Ga3In in I4/mmm, no. 139 / DFT (r2SCAN) / ΔE_f 0.14 eV/atom